Simulation summary

As measured, unstrained NiCr2O4 (spinel, Fd-3m) has an optical gap of 1.8 eV (ceramic, 298 K, UV-Vis absorption). BLYP gives nichromite (nickel chromite) (-0.75% [001] uniaxial strain) a calculated energy gap of 0.00 eV. Measurements on unstrained LaAlO3 (perovskite) find a band gap of 5.6 eV (d-state bandgap). PBE+D3 gives cubic perovskite lanthanum aluminate (-3% [001] uniaxial strain, lateral dimensions fixed) a calculated energy gap of 3.23 eV. DFT-r2SCAN predicts that Fe₂AsBr (space group P3m1, no. 156) (at p = 4 GPa) has a calculated energy gap of 0.00 eV. PBEsol+D3(BJ) predicts that Ga₃InSe₃S (space group P3m1, no. 156) has a calculated energy gap of 0.58 eV. DFT-PBE gives Hf₂CaBaO₆ (space group P4/mmm, no. 123) (at p = 3 GPa) a calculated energy gap of 3.69 eV. HSEsol predicts that GeHfO4 (space group Cmmm) has a calculated energy gap of 3.25 eV. GW (G0W0@PBE) gives SnSiC₂ (space group P3m1, no. 156) (under biaxial strain of -2.25% in the (0001) plane, other dimensions fixed) a calculated energy gap of 2.17 eV. GW (G0W0@PBEsol) predicts that MgCaH₄ (space group P2₁/m, no. 11) has a calculated energy gap of 4.06 eV.